Calculated properties

| Compound | System | Functional | Remark | Result |
|---|---|---|---|---|
| SiH4 adsorbed on fluorinated monoclinic HfO2(-111), with 18.3 F per nm² | coverage 0.76 per nm², intact | HSE06-D3//r2SCAN+rVV10 | not checked against measurements; the surface is metastable, as it has a lower form | adsorption energy (negative if bound) -0.37 eV |
| O₃ on a chlorinated rutile TiO₂(110) slab with 2.6 terminal and 2.6 bridging Cl per square nanometre | non-dissociative adsorption, θ = 0.87 nm⁻² | r2SCAN+rVV10 | not checked against measurements; depends on the slab's thickness | adsorption energy (negative if bound) -0.91 eV |
| HCOOH(ads) on CH₃C-precovered Rh(111) with a CH₃C areal density of 4.0 × 10^14 cm⁻² | slab area 1.01 × 10⁻¹⁴ cm² per cell | optB88-vdW//rev-vdW-DF2 | the same calculation in rev-vdW-DF2 missed its lab check on clean surfaces | adsorption energy (negative if bound) -0.81 eV |
| iPrNH2 adsorbed on α-cristobalite SiO2(101) with 4.9 single silanols per nm² | non-dissociative adsorption, θ = 0.61 nm⁻² | rev-vdW-DF2//r2SCAN+rVV10 | the same calculation in r2SCAN+rVV10 missed its lab check | adsorption energy (negative if bound) -0.97 eV |
| ZrCl4 adsorbed on Ir(111), with a quarter layer of O in fcc hollows (2×2) | coverage 0.98 per nm², intact | rev-vdW-DF2 | not checked against measurements | adsorption energy (negative if bound) -2.10 eV |
| bis(1-dimethylamino-2-propoxo)copper adsorbed on hydroxylated α-Al2O3(0001), with 15.3 bridging OH per nm² | coverage 0.73 per nm², intact | rev-vdW-DF2//r2SCAN+rVV10 | not checked against measurements | adsorption energy (negative if bound) -1.26 eV |
| Al(CH₃)₂F on the mixed aluminum/iridium-terminated IrAl (110) surface | - | optB88-vdW//rev-vdW-DF2 | the same calculation in rev-vdW-DF2 missed its lab check | adsorption energy (negative if bound) -2.01 eV; formation energy (against Al(s), CH4(g), HF(g) and H2(g)) -2.35 eV |
| RuO4 adsorbed on bare TiN(100) | coverage 0.86 per nm², intact | vdW-DF2 | the same calculation in r2SCAN+rVV10 missed its lab check; partly dissociated, with a bond stretched by over 18% | adsorption energy (negative if bound) -8.00 eV |
| H₂ adsorbed on the Al-terminated RuAl(100) surface | - | optB88-vdW//rev-vdW-DF2 | the same calculation in rev-vdW-DF2 missed its lab check | adsorption energy (negative if bound) -0.06 eV |
| aniline adsorbed on a free monolayer of WSe2 | coverage 0.66 per nm², intact | r2SCAN+rVV10 | not checked against measurements | adsorption energy (negative if bound) -0.62 eV |
| SiMe2(NMe2)2 adsorbed on a free monolayer of MoS2 | non-dissociative adsorption, θ = 0.72 nm⁻² | r2SCAN+rVV10 | not checked against measurements | adsorption energy (negative if bound) -0.54 eV |
| AlBr(ads) on Mo(111) | - | optB88-vdW//rev-vdW-DF2 | the same calculation in rev-vdW-DF2 missed its lab check; some starts fell apart, so it may be short-lived | adsorption energy (negative if bound) -3.52 eV; formation energy (against Al(s), HBr(g) and H2(g)) -3.32 eV |
| CO adsorbed on Al-terminated θ-CuAl2(001) precovered with 10.9 O per nm² | 1.46 nm² cell | RPBE//rev-vdW-DF2 | the same calculation in rev-vdW-DF2 missed its lab check on clean surfaces; the surface itself rearranges; the layer rearranges into a higher form than its reference, and a lower one may exist; an adsorbed state may be short-lived; the layer has a lower arrangement that the search missed; may include a further rebuilding of the surface | adsorption energy (negative if bound) -0.18 eV; change in adsorption energy from the clean surface (positive if weaker) 0.04 eV |
| H₂S adsorbate on monoclinic ZrO₂(001) bearing 7.5 bridging F per nm² from fluorination | non-dissociative adsorption, θ = 0.93 nm⁻² | r2SCAN+rVV10 | not checked against measurements | adsorption energy (negative if bound) -0.87 eV |
| AlMe2Cl adsorbed on Ru(0001), with a quarter layer of O in hcp hollows (2×2) | coverage 0.99 per nm², intact | r2SCAN+rVV10 | not checked against measurements; counts from the monomer, though the vapour can be largely dimers | adsorption energy (negative if bound) -2.34 eV |
| SiHCl₃ adsorbed on the hydrogen-terminated Si₀.₅Ge₀.₅(100) surface with a (2×1) dimer reconstruction and a single H on each dimer atom | non-dissociative adsorption, θ = 0.82 nm⁻² | ωB97M-V//r2SCAN+rVV10 | not checked against measurements; one random arrangement of the alloy | adsorption energy (negative if bound) -0.40 eV |